Computed values

compound & space group & system & functional & result \\
\hline
rhombohedral bismuth & - & (11-20) surface plane, 13.8 Å thick & DFT-PBE & average nearest-neighbor distance 3.058 Å; slab thickness d between the centres of the outermost atoms 11.29 Å; minimum interatomic distance 3.052 Å \\
Ni2CoFe & Pmmm & (1 1 0) surface plane, 4.0 Å thick & DFT-PBEsol & average nearest-neighbor distance 2.373 Å; slab thickness d between the centres of the outermost atoms 1.957 Å; minimum interatomic distance 2.353 Å \\
L10 MnNi & - & (1 1 0) surface plane, 8.2 Å thick & DFT-PBE & average nearest-neighbor distance 2.476 Å; slab thickness d between the centres of the outermost atoms 6.262 Å; minimum interatomic distance 2.418 Å \\
GeSiO4 & C2 & (0 0 1) surface plane, 6.3 Å thick & DFT-r2SCAN & average nearest-neighbor distance 1.621 Å; slab thickness d between the centres of the outermost atoms 5.886 Å; minimum interatomic distance 1.610 Å \\
IrLaGe3 & I4mm & (1 0 0) surface plane, 4.5 Å thick & DFT-PBE & average nearest-neighbor distance 2.632 Å; slab thickness d between the centres of the outermost atoms 3.059 Å; minimum interatomic distance 2.482 Å \\
Fe6Mn & C2/m & (1 0 0) surface plane, 8.7 Å thick & DFT-PBEsol & average nearest-neighbor distance 2.391 Å; slab thickness d between the centres of the outermost atoms 7.887 Å; minimum interatomic distance 2.349 Å \\
wurtzite aluminum phosphide & - & (10-10) surface plane, 6.7 Å thick & DFT-r2SCAN & average nearest-neighbor distance 2.294 Å; slab thickness d between the centres of the outermost atoms 4.820 Å; minimum interatomic distance 2.251 Å \\
Ti2SiGe & C2/m & (100) surface, 8.7 Å film & DFT-r2SCAN & average nearest-neighbor distance 2.625 Å; slab thickness d between the centres of the outermost atoms 6.781 Å; minimum interatomic distance 2.609 Å \\
ZrTiSi2 & Pmn21 & (100) surface, 7.5 Å film & DFT-PBE & average nearest-neighbor distance 2.506 Å; slab thickness d between the centres of the outermost atoms 5.753 Å; minimum interatomic distance 2.385 Å \\
lanthanum monosilicide & Cmcm & (1 0 0) surface plane, 6.9 Å thick & DFT-PBE & average nearest-neighbor distance 2.756 Å; slab thickness d between the centres of the outermost atoms 4.452 Å; minimum interatomic distance 2.392 Å \\
cesium strontium bromide & Pnma & (1 0 0) surface plane, 4.2 Å thick & DFT-PBEsol & average nearest-neighbor distance 3.025 Å; slab thickness d between the centres of the outermost atoms 2.658 Å; minimum interatomic distance 2.871 Å \\
CdPbTe2 & R-3m & (11-20) surface plane, 4.4 Å thick & DFT-PBEsol & average nearest-neighbor distance 2.824 Å; slab thickness d between the centres of the outermost atoms 2.451 Å; minimum interatomic distance 2.776 Å \\
Al3GaAs4 & Cm & (0 1 0) surface plane, 9.9 Å thick & DFT (LDA) & average nearest-neighbor distance 2.417 Å; slab thickness d between the centres of the outermost atoms 8.375 Å; minimum interatomic distance 2.379 Å \\
MoIrO5 & Amm2 & (0 1 0) surface plane, 7.9 Å thick & DFT-PBE & average nearest-neighbor distance 1.877 Å; slab thickness d between the centres of the outermost atoms 7.463 Å; minimum interatomic distance 1.779 Å \\
aluminum arsenide & - & slab cut parallel to the (10-10) plane, roughly 14 Å in thickness, outermost As sites occupied by P & DFT (LDA) & average nearest-neighbor distance 2.378 Å; vertical height h between the lowest and highest atoms 11.62 Å; first-neighbor distance from a substitutional site to the film's host atoms 2.248 Å \\
beta-tin nitride & P63/m & (0001) surface plane, 6.9 Å thick & DFT-PBEsol & average nearest-neighbor distance 2.062 Å; slab thickness d between the centres of the outermost atoms 7.339 Å; minimum interatomic distance 2.046 Å \\
BiSbSe2Te & R3m & isolated sheet, 2L & r²SCAN+D3(BJ) & average nearest-neighbor distance 2.931 Å; vertical height h between the lowest and highest atoms 16.99 Å; mean interlayer spacing ⟨d⟩ 9.972 Å \\
ceria (CeO2) & Fm-3m & (1 1 1) surface plane, 6.3 Å thick & DFT-PBE & average nearest-neighbor distance 2.321 Å; slab thickness d between the centres of the outermost atoms 4.639 Å; minimum interatomic distance 2.303 Å \\
Co9WTa2 & R-3m & (0001) surface plane, 18.4 Å thick & DFT-PBEsol & average nearest-neighbor distance 2.452 Å; slab thickness d between the centres of the outermost atoms 16.39 Å; minimum interatomic distance 2.404 Å \\
InBP2 & P3m1 & (11-20) surface plane, 3.7 Å thick & DFT-PBE & average nearest-neighbor distance 2.041 Å; slab thickness d between the centres of the outermost atoms 2.650 Å; minimum interatomic distance 1.879 Å \\
TiKSe2 & R3m & (11-20) surface plane, 3.7 Å thick & DFT-PBEsol & average nearest-neighbor distance 2.699 Å; slab thickness d between the centres of the outermost atoms 2.450 Å; minimum interatomic distance 2.464 Å \\
BiRh & - & slab cut parallel to the (10-10) plane, roughly 7 Å in thickness, outermost Bi sites occupied by Mg & DFT-PBE & average nearest-neighbor distance 2.678 Å; vertical height h between the lowest and highest atoms 5.050 Å; first-neighbor distance from a substitutional site to the film's host atoms 2.666 Å \\
RuMoRbAs2 & I-4m2 & (1 0 0) surface plane, 7.8 Å thick & DFT-PBE & average nearest-neighbor distance 2.714 Å; slab thickness d between the centres of the outermost atoms 6.301 Å; minimum interatomic distance 2.435 Å \\
CdAsO3 & - & isolated sheet & DFT-PBEsol & average nearest-neighbor distance 1.859 Å; vertical height h between the lowest and highest atoms 2.912 Å; lattice parameter a 5.431 Å; average distance from As to its 3 nearest neighbors 1.733 Å \\
In3P2As & P3m1 & (11-20) surface plane, 6.3 Å thick & DFT-PBEsol & average nearest-neighbor distance 2.547 Å; slab thickness d between the centres of the outermost atoms 4.854 Å; minimum interatomic distance 2.512 Å \\
PdAgAu2 & P-6m2 & (11-20) surface plane, 4.3 Å thick & DFT-PBE & average nearest-neighbor distance 2.773 Å; slab thickness d between the centres of the outermost atoms 2.871 Å; minimum interatomic distance 2.614 Å \\
Cu2TlSe2 & I4/mmm & (100) surface, 3.8 Å film & DFT-PBEsol & average nearest-neighbor distance 2.454 Å; slab thickness d between the centres of the outermost atoms 2.678 Å; minimum interatomic distance 2.264 Å \\
MoWTa & P3m1 & (11-20) surface plane, 6.8 Å thick & DFT-PBE & average nearest-neighbor distance 2.714 Å; slab thickness d between the centres of the outermost atoms 4.576 Å; minimum interatomic distance 2.686 Å \\
GeBi2Te4 & R3m & isolated sheet, 1 ML & rev-vdW-DF2 & average nearest-neighbor distance 3.029 Å; vertical height h between the lowest and highest atoms 11.33 Å; lattice parameter a 4.307 Å \\
tungsten phosphide & P-6m2 & (11-20) surface plane, 6.4 Å thick & DFT-PBEsol & average nearest-neighbor distance 2.406 Å; slab thickness d between the centres of the outermost atoms 5.181 Å; minimum interatomic distance 2.364 Å \\
pyrite-type ruthenium diselenide & - & (0 0 1) surface plane, 8.9 Å thick & DFT-PBEsol & average nearest-neighbor distance 2.388 Å; slab thickness d between the centres of the outermost atoms 7.297 Å; minimum interatomic distance 2.331 Å \\
copper(I) sulfate & Fddd & isolated sheet, 3L & r²SCAN+D3(BJ) & average nearest-neighbor distance 1.595 Å; vertical height h between the lowest and highest atoms 9.078 Å; mean interlayer spacing ⟨d⟩ 3.634 Å \\